Calculated properties

Task: estimate the HSE06-D3(BJ)//r2SCAN+rVV10 result for the reaction SiH(NMe2)3 → SiH(NMe2)2* + NMe2* (dissociative adsorption) on clean Si(100) p(2×2) with buckled dimers (periodic cell with a 1.18 nm² cross section) (remark: r2SCAN+rVV10 missed its lab check on barriers; other bonds change too).
Answer: activation energy of the backward reaction 1.29 eV

Q: What does r2SCAN give for H_i defect in amorphous In-Al-Zn oxide, cation ratio In:Al:Zn = 3:1:2 (-1 charge state, H–Zn and H–In bond lengths 1.70 and 2.03 Å, shortest H···O distance 2.68 Å) (remark: a learned potential made the glass; this method's wavenumbers just missed their lab check)?
A: The largest harmonic wavenumber of the hydrogen vibrations is 1429 cm^-1 and the Q_B(H) is -0.48 e.

Task: estimate the HSE06 on r2SCAN geometries result for an O atom (bonded to 1 Ga and 3 Zn; to 1 Ga and 2 Zn without the defect; 1.92 Å from the defect) at an O vacancy holding one H (charge -1; as H on metal; the missing O was bonded to 1 Ga and 3 Zn; nearest metals Zn at 1.7 Å, Zn at 1.9 Å, Ga at 2.2 Å, Zn at 2.6 Å and Ga at 3.2 Å) in amorphous GaZnO_x (Ga/Zn = 1/1) (remark: such values missed their lab check; a learned potential made the glass; metals trap two of the electrons).
Answer: ¹⁷O C_Q -3.67 MHz

Q: What does r2SCAN+rVV10//rev-vdW-DF2 give for CH2CHCHCCH2 adsorbed on Al/Cu-terminated η2-CuAl(001) (axes b < c < a) (remark: the same calculation in rev-vdW-DF2 missed its lab check)?
A: The binding energy to the surface (negative if bound) is -2.61 eV and the reaction energy of formation from gaseous CH₄ and gaseous H₂ is 5.39 eV.

Task: estimate the r2SCAN+rVV10 result for the band of the Al-O stretch of OH bonded to two Al (3 modes per cell) at the reacting site after the step O-H* + HfCl4 → O-HfCl3* + HCl on hydroxylated α-Al₂O₃(0001) (15.3 bridging OH/nm²) (lateral cell size 1.4 nm²) (remark: such values missed their lab check in r2SCAN+rVV10; the product may have lower forms; less sure, as it couples to atoms that were held).
Answer: intensity-weighted average harmonic wavenumber 699 cm^-1

Q: What does r2SCAN give for Al-doped cubic ZnS (F-43m) with 6.25% of the Zn sites substituted (1.6×10²¹ cm⁻³) (neutral dopants on a regular lattice, r2SCAN cell of the dopant-free crystal, SOC off) (remark: not checked against measurements; the sampled k-points may miss some valleys)?
A: The Fermi energy measured from the bottom of the conduction band in the dopant-free host with as many added electrons and a uniform neutralizing background is 1.183 eV.

Task: estimate the PBEsol ΔSCF on r2SCAN+rVV10 geometries result for an F atom (in F5W; bonded to W; one of 5 alike) of reacted WF6 (split into F5W (on N) and F (on Si)) on a-Si₃N₄ terminated by F (4.3 nm⁻²) and NH (4.3 nm⁻²) (at a coverage of 0.86/nm²) (remark: not checked against measurements; one small patch, and a learned potential made the glass; the surface is metastable, as it has a lower form; other products may be lower; less sure, as electrons probably drifted into a level that the hole pulls down).
Answer: F 1s core-level shift (CLS) from the line of F bound to W in gas-phase WF₆ -2.67 eV

Q: What does HSE06 ΔSCF on r2SCAN+rVV10 geometries give for an O atom (bonded to 2 H, and to 2 Hf of the surface; donating an H bond to O) of intact adsorbed H2O on clean m-HfO₂(001) (at a coverage of 0.95/nm²) (remark: not checked against measurements; the surface is metastable, as it has a lower form; at best metastable, as a reacted form is lower)?
A: The O 1s chemical shift referenced to the oxygen atom bonded to 2 H in the free H₂O molecule is 0.04 eV.

Task: estimate the r2SCAN on r2SCAN+rVV10 geometries result for a C atom (bonded to H and 2 C, and to Rh of the surface; one of 4 alike) of intact adsorbed RuCp2 on Rh(111) (clean surface) (at a coverage of 1.01/nm²) (remark: partly dissociated, with a bond stretched by over 18%; at best metastable, as a reacted form is lower).
Answer: C Bader charge (ground state) -0.10 e, Bader charge of C with the core hole (hole charge included) -1.09 e, change in adsorbate Bader electron population from the ground state to the core-hole state (overestimates electron transfer) 0.93 and spread of the C 1s initial-state shifts across like atoms (highest minus lowest) 0.50 eV

Q: What does HSE06 ΔSCF on r2SCAN geometries give for an In atom (with a share of the trapped electrons; neighbours O at 2.18, 2.18, 2.20, 2.20 and 2.47 Å; nearest metal In at 2.89 Å; 1.91 Å from the defect) at an O vacancy (charge 0; the missing O was bonded to 2 In and 2 Zn; nearest metals In at 1.6 Å, In at 1.9 Å, Zn at 2.3 Å, Zn at 2.7 Å and Zn at 2.9 Å) in amorphous In-Ga-Zn oxide (In:Ga:Zn = 5:1:6) (remark: not checked against measurements; a learned potential made the glass)?
A: The In 3d core-level binding energy shift relative to the In average in the defect-free film is -0.16 eV.

Q: What does ωB97X-V give for the transition state of the gas-phase ligand exchange Ru(acac)2(CO)2 + Al(CH3)3 → Ru(acac)(CH3)(CO)2 + Al(acac)(CH3)2 (singlet path; acac: acetylacetonate)?
A: The r_Al–O (forming bond) is 1.84 angstrom and the Mayer bond order of the incipient Al···O bond is 0.59.

Q: What does TASK on r2SCAN geometries give for 4H-SiC:Sb (P63mc, 0.781% of C sites, [Sb] = 3.8×10²⁰ cm⁻³) (periodically repeated neutral dopants, h site coordinated by 4 Si, r2SCAN lattice constants of the pristine host, site symmetry 3m, no SOC) (remark: not checked against measurements; another form is close in energy, and other methods may prefer it)?
A: The shift with doping of the lowest-lying state of the split conduction band minimum (CBM) is -0.294 eV, the spectral weight carried by the lowest level arising from the conduction-band-edge splitting is 23 %, the energy shift on doping of the second-lowest component of the split conduction band minimum is 0.001 eV and the unfolded spectral weight of the second-lowest component of the split conduction band minimum is 72 %.

Task: estimate the PBEsol on HSE06 geometries result for Mg on Al's site next to Zn on Al's site in wurtzite AlN (P63mc) (charge 0, spin 1, about Cs symmetry, nucleus: Al with 4 N at 1.88 to 1.89 Å, 1.88 Å from the atom with the most spin, mean of 2 alike) (remark: the isotropic part lacks core polarization).
Answer: isotropic ²⁷Al HFCC -9.52 MHz and axial part b of the aluminum-27 hyperfine interaction (A∥ = A_iso + 2b) 0.73 MHz

Q: What does HISS give for the C-K pair (C_O–Kᵢ) in low quartz (SiO₂) (total magnetization (μB): 0 for q = +3, 1 for q = +2) (remark: it has rearranged away from the named sites; the same atoms are lower as another defect; the pair isn't bound at some charges; an unsure charge correction)?
A: The offset ΔQ of the potential energy curve minima for charge states +3 and +2 is 9.17 amu^½ Å and the maximum atomic displacement between charge states +3 and +2 is 0.72 angstrom.

Task: estimate the LAK on r2SCAN geometries result for an H on metal at an O vacancy holding one H (charge -1; with two electrons trapped on metals) in amorphous In-Ga oxide (In:Ga = 2:1) (remark: such values missed their lab check, which had only other elements; a learned potential made the glass; most sites may ionize in a larger cell; some sites aren't minima in HSE06; some sites include a lasting rearrangement of the glass; most sites are probably less stable than at charge +1).
Answer: ²H quadrupole coupling e²qQ/h (C_Q), average magnitude over 23 sites 0.067 MHz, lowest absolute value of C_Q(²H) across 23 sites 0.032 MHz, highest absolute value of C_Q(²H) across 23 sites 0.098 MHz, SD (1σ) of abs(C_Q) for ²H over 23 sites 0.020 MHz, mean magnitude of the nuclear quadrupole coupling constant C_Q of ²H over the 8 sites bonded to 2 In 0.057 MHz and size of the quadrupole coupling C_Q of ²H, mean over the 11 sites where it's bonded to 1 In and 1 Ga 0.079 MHz

Q: What does PBEsol on HSE06 geometries give for a Cd dopant on an In site (Cd_In) in bixbyite In₂O₃ (charge +1, spin 1, on the In site with 6 O at a mean 2.19 Å, about C2 symmetry, nucleus: In with 6 O at 2.13 to 2.22 Å, 4.33 Å from the atom with the most spin, mean of 2 alike) (remark: a lower, rearranged state exists; the isotropic part lacks core polarization)?
A: The A_iso(¹¹⁵In) is -22.9 MHz and the ¹¹⁵In dipolar hyperfine coupling T (A∥ = A_iso + 2T) is 0.53 MHz.

Task: estimate the ωB97M-V/SMD//B3LYP-D4 result for the wet-etch step in which HF in water breaks the Ga-As bond of the GaAs cluster model Ga(OH)₂(H₂O)-AsH₂ (4 additional explicit waters, etchant concentration 1 mol/L, via initial coordination of the entering group to the metal) (remark: this method missed its lab check; in ωB97M-V/SMD it lies below a neighboring minimum, so is no barrier from that side; includes the metal's uptake of water; the metal may hold too few waters).
Answer: free energy of the third transition state (Ga-As bond breaking) with respect to the isolated reactants at 25 °C -2.3 kJ/mol

Task: estimate the PBEsol on r2SCAN geometries result for Fe migration by the vacancy mechanism in Pd2Si (P-62m) (on Pd's site, paired with a vacancy of Pd) (remark: the same calculation in r2SCAN missed its lab check; a lower path may be missing).
Answer: E_a for diffusion at constant c_v 1.01 eV

Task: estimate the optB86b-vdW on r2SCAN geometries result for vacancy-assisted Ge migration in RuTi (Pm3̄m) (at a Ti lattice site with a paired Ti vacancy, rich limits bounded by the pure elements or by spontaneously forming vacancies, no competing compounds included) (remark: the same calculation in r2SCAN missed its lab check; an upper bound; diffusion in real samples may be far faster).
Answer: activation energy of diffusion with equilibrium vacancies, Ru-rich 4.57 eV and activation energy of diffusion with equilibrium vacancies, Ti-rich 6.10 eV

Q: What does transition-state theory on HSE06//r2SCAN+rVV10 give for one iridium atom adsorbed on a 1T-phase SnS₂ monolayer (remark: the same calculation in r2SCAN+rVV10 missed its lab check on barriers; the prefactor is assumed, and may be tenfold off)?
A: The surface-diffusion hop rate per path, lowest-barrier direction, 25 °C is 1.3e-27 s⁻¹, the surface-diffusion hop rate per path, lowest-barrier direction, 100 °C is 1.6e-19 s⁻¹, the surface-diffusion hop rate per path, lowest-barrier direction, 250 °C is 2.7e-10 s⁻¹ and the surface-diffusion hop rate per path, lowest-barrier direction, 400 °C is 3.8e-05 s⁻¹.

Q: What does PW6B95-D3(BJ)//ωB97X-D3(BJ) give for SiBr₄ + Ga(CH₃)₃ → SiBr₃CH₃ + Ga(CH₃)₂Br (gas-phase ligand exchange) (remark: not checked against measurements)?
A: The enthalpy change of the reaction at 298 K is -98.3 kJ/mol.

Task: estimate the r2SCAN result for the 12 O atoms (those within 4 Å of the defect) at an O vacancy (charge +2; the missing O was bonded to 1 Ga and 3 Zn; nearest metals Zn at 2.2 Å, Ga at 2.2 Å, Zn at 2.2 Å, Zn at 2.6 Å and Ga at 3.2 Å) in amorphous In-Ga-Zn oxide (In:Ga:Zn = 2:1:3) (remark: not checked against measurements; a learned potential made the glass; includes a lasting rearrangement of the glass; without the cell's charged background, about 0.2 eV higher per unit of positive charge).
Answer: average O 1s XPS binding-energy shift (initial-state approximation, referenced to the same atoms without the defect) 0.19 eV

Task: estimate the r2SCAN-D4//rev-vdW-DF2 result for solid V(C11H21Si2)2 (C11H21Si2 has SMILES C[Si](C)(C)c1cc[c-]([Si](C)(C)C)c1) (C2/c molecular crystal with 2 formula units in the primitive unit cell) (remark: the same calculation in rev-vdW-DF2 missed its lab check on differences between like compounds).
Answer: static energy of sublimation ΔE_sub, phonons and molecular vibrations excluded 116.2 kJ/mol, enthalpy of sublimation at 298 K 112.3 kJ/mol and dispersion component (D4) of the static energy of sublimation 91.9 kJ/mol

Q: What does RPBE//rev-vdW-DF2 give for the surface reaction Si₃H₈_ad → SiH₃SiH₂SiH₂_ad + H_ad on Si-terminated Mo₃Si(110) in the presence of 7.4 coadsorbed Br per nm² (simulation cell of 1.35 nm² in the surface plane) (remark: not checked against measurements; it may split as it lands)?
A: The ΔE_rxn (species adsorbed separately) is 1.09 eV.

Q: What does harmonic transition-state theory on optB88-vdW//rev-vdW-DF2 give for the surface reaction CH₃C(C)OH_ads → CH₂C(C)OH_ads + H_ads on single-crystal Ir(100) (remark: the same calculation in rev-vdW-DF2 missed its lab check on barriers)?
A: The log₁₀ of the forward rate constant k_f (s⁻¹) at 200 °C is 1.9, the log₁₀ of the forward rate constant k_f (s⁻¹) at 300 °C is 3.7, the log₁₀ of the forward rate constant k_f (s⁻¹) at 400 °C is 4.9 and the log₁₀(k_−1/s⁻¹), reverse step, per site with θ = 1 for each reacting adsorbate, T = 300 °C is 4.5.

Task: estimate the r2SCAN+rVV10//rev-vdW-DF2 result for the reaction Ni(CH2CHCH2)(Cp)* → Ni(Cp)* + CH2CHCH2* on Al-terminated Ni2Al3(10-11) (remark: the same calculation in rev-vdW-DF2 missed its lab check).
Answer: activation barrier relative to the adsorbed reactant 0.40 eV and transition-state level on the energy profile, with the gas-phase reactant as zero -0.87 eV

Q: What does DD-r2SCAN give for the Zr-vacancy pair (Zr_Ga–V_Ga) in beta-Ga₂O₃ (C2/m) (lowest-energy structure taken separately for each charge) (remark: not checked against measurements)?
A: The lowest eigenvalue of the elastic dipole tensor in charge state -2, with the Fermi level at the VBM (positive for lattice expansion) is 4.3 eV, the intermediate principal component of the defect elastic dipole in charge state -2, Fermi energy at the valence-band maximum, positive for a defect that expands the host is 8.8 eV and the most positive principal value of the elastic dipole tensor for charge state -2, Fermi level pinned at the VBM (positive for an expansive defect) is 20.3 eV.

Task: estimate the TASK on r2SCAN geometries result for InSb (F-43m) with Se on 1.56% of the Sb sites (2.3×10²⁰ cm⁻³) (periodic array of neutral dopants, at the undoped r2SCAN+rVV10 lattice, no spin-orbit coupling) (remark: the same calculation in HSE06 missed its lab check; the sampled k-points may miss some valleys).
Answer: shift of the absorption edge to higher energy in the dopant-free host with the same number of extra electrons in jellium 0.956 eV, optical effective mass for the same electron doping modelled by a uniform neutralising background instead of dopants 0.175 m_e and bare plasma frequency ω_p of the dopant-free host with equally many electrons in jellium 1.33 eV

Q: What does r2SCAN give for F in an interstitial position (Fᵢ) in Ti₂CN (I4₁/amd) (most stable site, F takes a site of N and pushes that atom out, F next to 6 Ti and 2 C and 1 N, one N atom moved from its own site to a site of C, host C displaced off the lattice sites, F taken from HF with release of H2) (remark: not checked against measurements; the lowest interstitial has a host atom off its site, which may take a high barrier to reach; in the undisturbed crystal it would dissolve less, bind to vacancies much more strongly and perhaps move faster)?
A: The energy of solution ΔE_sol (ZPE not included) is 3.90 eV and the ZPE-corrected solution energy is 3.84 eV.

Q: What does RPBE//r2SCAN+rVV10 give for the removal of one surface atom as Ge(g) on S adsorbed on clean Ge(100)-p(2×2) with tilted dimers, 0.8 atoms/nm² (lateral cell area of 1.28 nm²) (remark: not checked against measurements; an upper bound)?
A: The E_removal (easiest site found, any ligands from the surface) is 3.12 eV.

Q: What does r2SCAN on HSE06 geometries give for the As-Sc pair (As_Si–Sc_Si) in 4H-SiC (P6₃mc) (4H polytype, charge +1, spin 1/2, on the hexagonal site of Si and the quasi-cubic site of Si, about Cs symmetry, nucleus: As with 4 C at 1.88 to 1.94 Å, part of the defect, 5.11 Å from the atom with the most spin)?
A: The C_Q(⁷⁵As) is -19.7 MHz and the net spin within the atom's Voronoi cell is 0.000 electrons.

Task: estimate the PBEsol ΔSCF on r2SCAN+rVV10 geometries result for a C atom (bonded to 3 H and C; one of 2 alike) of intact adsorbed iPrOH on bare, unpassivated amorphous InGaZnO₄ (at a coverage of 0.86/nm²) (remark: not checked against measurements; one small patch, and a learned potential made the glass).
Answer: C 1s CLS referenced to C bonded to 3 H and C in the free iPrOH molecule, mean of 2 such atoms -0.13 eV